Q: What does PET-MAD (a learned potential) give for oxygen on Pt(111) at +2.5% strain?
A: The ΔE_ads(O, θ = 1/4 ML) is -2.30 eV, the E_ads(O) from 1/4 to 1/2 ML is -1.70 eV, the differential O adsorption energy from 1/2 to 1 ML is -0.71 eV and the perpendicular O vibrational frequency at 1/4 ML is 424 cm^-1.

Task: estimate the HSE06 (our DFT code, free layers: 4, layers: 6) result for oxygen on Pd(111) at +10% strain.
Answer: ΔE_ads(O, θ = 1/4 ML) -1.46 eV and work-function change Δφ at 1/4 monolayer 0.46 eV

Task: estimate the the mean of r2SCAN and BEEF-vdW result for atomic oxygen on the Rh monolayer supported on Ru(0001).
Answer: ΔE_ads(O, θ = 1/4 ML) -1.86 eV, perpendicular O vibrational frequency at 1/4 ML 466 cm^-1 and swap energy of the two topmost layers of the oxygen-covered surface -0.065 eV/atom

Q: What does r2SCAN (VASP, free layers: 2, k points: 12, layers: 4, spin orbit: True) give for oxygen on a monolayer of Ir on Ru on Ir(111) at +1% strain?
A: The ΔE_ads(O, θ = 1/4 ML) is -1.64 eV and the perpendicular O vibrational frequency at 1/4 ML is 511 cm^-1.

Task: estimate the HSE06 (VASP, free layers: 2, k points: 12, layers: 4) result for O adsorbed on monolayer Ti on Ir/Pt(111) under +0.6% strain.
Answer: ΔE_ads(O, θ = 1/4 ML) -7.28 eV and work-function change Δφ at 1/4 monolayer 0.48 eV

Task: estimate the BEEF-vdW (VASP, free layers: 3, k points: 12, layers: 6) result for oxygen on a monolayer of Re on Os on Pt(111) at +2% strain.
Answer: ΔE_ads(O, θ = 1/4 ML) -3.57 eV and work-function change Δφ at 1/4 monolayer -0.02 eV

Task: estimate the r2SCAN (VASP) result for atomic oxygen on a Fe monolayer on Tc/Fe(110) at a strain of +3%.
Answer: ΔE_ads(O, θ = 1/4 ML) -3.73 eV and perpendicular O vibrational frequency at 1/4 ML 482 cm^-1

Q: What does the mean of r2SCAN and BEEF-vdW give for O adsorbed on monolayer Pd on Rh/Ir(111) under +1% strain?
A: The ΔE_ads(O, θ = 1/4 ML) is -1.03 eV, the E_ads(O) from 1/4 to 1/2 ML is -0.42 eV, the differential O adsorption energy from 1/2 to 1 ML is 0.77 eV, the work-function change Δφ at 1/4 monolayer is 0.77 eV, the perpendicular O vibrational frequency at 1/4 ML is 440 cm^-1 and the swap energy of the two topmost layers of the oxygen-covered surface is -0.090 eV/atom.

Task: estimate the the mean of r2SCAN and BEEF-vdW result for atomic oxygen on an Os monolayer on Pd/Os(0001) at a strain of +4%.
Answer: ΔE_ads(O, θ = 1/4 ML) -3.37 eV, work-function change Δφ at 1/4 monolayer -0.18 eV and swap energy of the two topmost layers of the oxygen-covered surface -0.29 eV/atom

Task: estimate the r2SCAN (VASP, free layers: 2, k points: 12, layers: 4) result for oxygen on the (0001) face of technetium subjected to +1% strain.
Answer: ΔE_ads(O, θ = 1/4 ML) -3.85 eV and E_ads(O) from 1/4 to 1/2 ML -3.60 eV

Task: estimate the HSE06 (our DFT code, free layers: 2, k points: 12, layers: 4) result for atomic oxygen on an Os monolayer on Rh/Os(0001) at a strain of +4%.
Answer: ΔE_ads(O, θ = 1/4 ML) -3.34 eV and work-function change Δφ at 1/4 monolayer -0.08 eV

Q: What does r2SCAN (our DFT code, four layers) give for O on Th(111)?
A: The ΔE_ads(O, θ = 1/4 ML) is -5.55 eV and the perpendicular O vibrational frequency at 1/4 ML is 350 cm^-1.

Q: What does r2SCAN (VASP, cutoff ev: 700, free layers: 2, k points: 12, layers: 4) give for oxygen on a monolayer of Ir on Rh on Ir(111) at -3% strain?
A: The ΔE_ads(O, θ = 1/4 ML) is -1.51 eV.

Task: estimate the r2SCAN (VASP, free layers: 2, k points: 18, layers: 4) result for oxygen on Re(0001) at +0.5% strain.
Answer: ΔE_ads(O, θ = 1/4 ML) -3.75 eV and work-function change Δφ at 1/4 monolayer 0.05 eV

Task: estimate the the mean of r2SCAN and BEEF-vdW result for O/Ag/Ag/Au(111).
Answer: ΔE_ads(O, θ = 1/4 ML) -0.40 eV, work-function change Δφ at 1/4 monolayer 1.27 eV and swap energy of the two topmost layers of the oxygen-covered surface 0.00 eV/atom

Q: What does r2SCAN (VASP, four layers) give for O adsorbed on monolayer Rh on Os/Pt(111) under +2% strain?
A: The ΔE_ads(O, θ = 1/4 ML) is -2.10 eV and the E_ads(O) from 1/4 to 1/2 ML is -1.70 eV.

Task: estimate the the mean of r2SCAN and BEEF-vdW result for atomic oxygen on the Tc monolayer supported on Os(0001).
Answer: ΔE_ads(O, θ = 1/4 ML) -3.73 eV, E_ads(O) from 1/4 to 1/2 ML -3.36 eV, differential O adsorption energy from 1/2 to 1 ML -2.98 eV, work-function change Δφ at 1/4 monolayer 0.08 eV, perpendicular O vibrational frequency at 1/4 ML 512 cm^-1 and swap energy of the two topmost layers of the oxygen-covered surface 0.41 eV/atom

Task: estimate the BEEF-vdW (VASP, free layers: 2, k points: 12, layers: 4) result for oxygen on the (111) face of silver subjected to +5% strain.
Answer: ΔE_ads(O, θ = 1/4 ML) -0.52 eV and E_ads(O) from 1/4 to 1/2 ML 0.38 eV

Q: What does r2SCAN (VASP, free layers: 2, k points: 12, layers: 4) give for oxygen adsorbed on a single atomic layer of iridium over platinum on palladium (111)?
A: The ΔE_ads(O, θ = 1/4 ML) is -2.28 eV.

Task: estimate the the mean of r2SCAN and BEEF-vdW result for atomic oxygen on the Pt monolayer supported on Au(111).
Answer: ΔE_ads(O, θ = 1/4 ML) -1.51 eV, E_ads(O) from 1/4 to 1/2 ML -0.93 eV, differential O adsorption energy from 1/2 to 1 ML 0.36 eV, work-function change Δφ at 1/4 monolayer -0.08 eV, perpendicular O vibrational frequency at 1/4 ML 387 cm^-1 and swap energy of the two topmost layers of the oxygen-covered surface 0.39 eV/atom

Q: What does HSE06 (our DFT code, free layers: 2, k points: 12, layers: 4) give for oxygen on Cu(111) at +5% strain?
A: The ΔE_ads(O, θ = 1/4 ML) is -1.37 eV and the work-function change Δφ at 1/4 monolayer is 1.18 eV.

Q: What does the mean of r2SCAN and BEEF-vdW give for atomic oxygen on an Os monolayer on Ir/Os(0001) at a strain of +3%?
A: The ΔE_ads(O, θ = 1/4 ML) is -2.90 eV, the E_ads(O) from 1/4 to 1/2 ML is -2.35 eV, the differential O adsorption energy from 1/2 to 1 ML is -1.74 eV, the work-function change Δφ at 1/4 monolayer is -0.01 eV, the perpendicular O vibrational frequency at 1/4 ML is 467 cm^-1 and the swap energy of the two topmost layers of the oxygen-covered surface is 0.029 eV/atom.

Task: estimate the the mean of r2SCAN and BEEF-vdW result for O adsorbed on monolayer Re on W/Mo(110) under +0.6% strain.
Answer: ΔE_ads(O, θ = 1/4 ML) -3.39 eV and swap energy of the two topmost layers of the oxygen-covered surface -0.12 eV/atom

Q: What does PET-MAD (a learned potential) give for oxygen on a monolayer of Mo on Pt(111) at +3% strain?
A: The ΔE_ads(O, θ = 1/4 ML) is -5.61 eV, the E_ads(O) from 1/4 to 1/2 ML is -5.63 eV, the differential O adsorption energy from 1/2 to 1 ML is -4.83 eV and the perpendicular O vibrational frequency at 1/4 ML is 485 cm^-1.